First-principles data

Formula & Symmetry & System & Functional & Remark & Result \\
\hline
4H-silicon carbide & - & C vacancy complexed with a substitutional Ge impurity at the Si site, on the hexagonal site of Si and the quasi-cubic site of C, net spin 0 μB at charge 0 and 1 μB at charge -1, in a metastable form at charge -1 & HSE06 hybrid DFT & such barriers missed their lab check, and real ones can be far lower & classical e⁻ capture barrier (CCD curve crossing, q_initial = 0) 0.00 eV; Marcus barrier height for electron trapping at the defect with charge 0 0.00 eV; Marcus barrier height for hole trapping at the defect with charge -1 2.17 eV \\
c-boron nitride & - & antisite N on the B sublattice, net spin 0 μB at charge 0 and 1 μB at charge -1 & HSE06 hybrid DFT & a lower electronic state was found; such barriers missed their lab check, and real ones can be far lower & classical e⁻ capture barrier (CCD curve crossing, q_initial = 0) 0.29 eV \\
alpha-alumina & R-3c & substitutional Si impurity at the Al site, net spin 1 μB at charge 0 and 0 μB at charge -1, in a metastable form at charge -1 & DD-r2SCAN & one charge is never the lowest (negative U); such barriers missed their lab check, and real ones can be far lower & classical e⁻ capture barrier (CCD curve crossing, q_initial = 0) 0.00 eV; Marcus barrier height for electron trapping at the defect with charge 0 0.00 eV \\
magnesium oxide & - & substitutional Os impurity at the Mg site, net spin 0 μB at charge 0 and 1 μB at charge -1 & DD-r2SCAN & such barriers missed their lab check, and real ones can be far lower & classical e⁻ capture barrier (CCD curve crossing, q_initial = 0) 0.12 eV \\
cubic indium oxide & - & O vacancy complexed with a substitutional N impurity at the O site, net spin 1 μB at charge +2 and 0 μB at charge +1, in a metastable form at charge +1 & HSE06 hybrid DFT & one charge is never the lowest (negative U); the host also self-traps holes; from an extrapolated curve; such barriers missed their lab check, and real ones can be far lower & classical thermal barrier for hole capture from the 1D configuration-coordinate model, starting charge state +1 0.03 eV \\
germanium & - & substitutional C complexed with substitutional C, net spin 0 μB at charge 0 and 1 μB at charge -1 & r2SCAN meta-GGA & the pair isn't bound at some charges; one vibration describes it poorly; from an extrapolated curve; such barriers missed their lab check, and real ones can be far lower & classical e⁻ capture barrier (CCD curve crossing, q_initial = 0) 0.43 eV; Marcus barrier height for electron trapping at the defect with charge 0 0.07 eV; Marcus barrier height for hole trapping at the defect with charge -1 0.03 eV \\
gallium nitride & - & substitutional Sc impurity at the Ga site complexed with a substitutional P impurity at the N site, net spin 1 μB at charge +1 and 0 μB at charge 0 & r2SCAN meta-GGA & the pair isn't bound at some charges; one charge would lose its carrier to a band; from an extrapolated curve; such barriers missed their lab check, and real ones can be far lower & classical e⁻ capture barrier (CCD curve crossing, q_initial = +1) 2.27 eV; Marcus barrier height for hole trapping at the defect with charge 0 0.08 eV \\
HZO & Pc & interstitial H atom complexed with a substitutional C impurity at the O site, on the O site with 1 Hf + 2 Zr neighbours at a mean 2.11 Å, net spin 0 μB at charge +3 and 1 μB at charge +2, in a metastable form at charge +2 & HISS & it has rearranged away from the named sites; one charge is never the lowest (negative U); the carrier changes its orbital on the way; the host also self-traps holes; such barriers missed their lab check, and real ones can be far lower & classical thermal barrier for hole capture from the 1D configuration-coordinate model, starting charge state +2 0.17 eV; Marcus barrier height for hole trapping at the defect with charge +2 0.09 eV \\
β-Ga2O3 & C2/m & Mg on Ga's site next to a vacancy of Ga, on the Ga site with 4 O neighbours at a mean 1.84 Å and the Ga site with 4 O neighbours at a mean 1.84 Å, net spin 1 μB at charge +1 and 2 μB at charge 0, in a metastable form at charge 0 & r2SCAN meta-GGA & the same atoms are lower as another defect; one charge is never the lowest (negative U); the pair isn't bound at some charges; the host also self-traps holes; from an extrapolated curve; such barriers missed their lab check, and real ones can be far lower & classical thermal barrier for hole capture from the 1D configuration-coordinate model, starting charge state 0 0.55 eV; Marcus barrier height for hole trapping at the defect with charge 0 0.65 eV \\
m-zirconia & - & substitutional Ni impurity at the Zr site, net spin 2 μB at charge +2 and 1 μB at charge +1, in a metastable form at charge +1 & DD-r2SCAN & the same atoms are lower as another defect; a real capture probably passes through an excited state; the carrier changes its orbital on the way; the host also self-traps holes; from an extrapolated curve; such barriers missed their lab check, and real ones can be far lower & classical thermal barrier for hole capture from the 1D configuration-coordinate model, starting charge state +1 0.02 eV; Marcus barrier height for hole trapping at the defect with charge +1 0.02 eV \\
β-silicon nitride & - & N vacancy complexed with a substitutional B impurity at the Si site, on the N site with 3 Si neighbours at a mean 1.73 Å, net spin 0 μB at charge 0 and 1 μB at charge -1 & DD-r2SCAN & one charge is never the lowest (negative U); from an extrapolated curve; such barriers missed their lab check, and real ones can be far lower & classical e⁻ capture barrier (CCD curve crossing, q_initial = 0) 0.17 eV \\
cubic ceria & - & O vacancy, net spin 1 μB at charge +1 and 2 μB at charge 0 & HSE06 hybrid DFT & the carrier changes its orbital on the way; a real capture probably passes through an excited state; from an extrapolated curve; such barriers missed their lab check, and real ones can be far lower & classical e⁻ capture barrier (CCD curve crossing, q_initial = +1) 0.00 eV; Marcus barrier height for electron trapping at the defect with charge +1 0.00 eV; classical thermal barrier for hole capture from the 1D configuration-coordinate model, starting charge state 0 1.29 eV; Marcus barrier height for hole trapping at the defect with charge 0 1.69 eV \\
tetragonal strontium titanate & - & substitutional Zn impurity at the Ti site, net spin 0 μB at charge 0 and 1 μB at charge -1 & HISS & one charge is never the lowest (negative U); one vibration describes it poorly; depends on the cell's size; may include a distortion of the host itself; from an extrapolated curve; such barriers missed their lab check, and real ones can be far lower & classical e⁻ capture barrier (CCD curve crossing, q_initial = 0) 0.37 eV; Marcus barrier height for electron trapping at the defect with charge 0 0.25 eV; Marcus barrier height for hole trapping at the defect with charge -1 0.42 eV \\
monoclinic HfO2 & P21/c & Ti on Hf's site next to interstitial N, net spin 1 μB at charge -2 and 0 μB at charge -3, in a metastable form at charge -2 & DD-r2SCAN & one charge is never the lowest (negative U); the same atoms are lower as another defect; the host also self-traps holes; from an extrapolated curve; such barriers missed their lab check, and real ones can be far lower & classical thermal barrier for hole capture from the 1D configuration-coordinate model, starting charge state -3 0.42 eV \\
rhombohedral perovskite lanthanum aluminate & - & substitutional Fe impurity at the Al site, net spin 5 μB at charge 0 and 4 μB at charge -1 & r2SCAN meta-GGA & from an extrapolated curve; such barriers missed their lab check, and real ones can be far lower & classical e⁻ capture barrier (CCD curve crossing, q_initial = 0) 0.04 eV \\
cadmium telluride & - & substitutional Au impurity at the Cd site, net spin 1 μB at charge 0 and 0 μB at charge -1 & r2SCAN meta-GGA & from an extrapolated curve; such barriers missed their lab check, and real ones can be far lower & classical thermal barrier for hole capture from the 1D configuration-coordinate model, starting charge state -1 0.11 eV \\